[rev-vdW-DF2] S in place of one Pt atom 2.3 Å below the Pt(111) surface, S relaxes off the site (remark: this method missed its lab check on pure metals): substitution energy (S taken from gaseous H2S minus H2, Pt returned to solid Pt) = 0.47 eV, segregation energy (from the like site 4.6 Å deep, negative if this site is favored) = -0.32 eV
[B3LYP-D4/C-PCM with 12 explicit outer waters] [VO(OH)(H2O)4]⁺(aq), octahedral, S = 1/2: mean bond length from V to oxo = 1.594 Å, mean bond length from V to hydroxide = 1.953 Å, mean bond length from V to water = 2.126 Å, mean number of hydrogen bonds donated to the outer waters = 8.3, mean number of hydrogen bonds accepted from the outer waters = 3.7
[RPBE//rev-vdW-DF2] reaction Pt(CH2CHCH2)2(g) + SiH4(g) → PtSi(s) + 2 CH3CHCH2(g) + H2(g) (remark: this method missed its lab check, putting depositions too far uphill): electronic reaction energy = -3.00 eV, reaction free energy with each gas at 1 bar (200 °C) = -3.66 eV, reaction free energy with each gas at 1 bar (300 °C) = -3.82 eV, reaction free energy with each gas at 1 bar (400 °C) = -3.97 eV
[r2SCAN+rVV10] amorphous SiO2 with 4.1 OH/nm², reaction O-H* + RuO4 → O-RuO3(OH)* at a full inhibitor layer of butyl(dimethylamino)dimethylsilane (bound by SiMe2(nBu)(NMe2) + H* → SiC6H15* + C2H7N; 2.1 per nm²), less one molecule per cell,, 1.45 nm² supercell (remark: not checked against measurements; one patch of a glass that a learned potential made; the slab has a lower form): transition-state energy (relative to the separated reactants) = 0.94 eV, activation barrier (from the adsorbed state) = 1.49 eV, shift of the transition-state energy by the inhibitor (inhibited less uninhibited surface, each at its best site) = 0.30 eV, reaction energy (from the separated reactants to the adsorbed products) = 0.81 eV